When LiTlUSe₃ in Cmcm is calculated with r²SCAN+rVV10, the mean atomic volume is 26.7 Å³/atom.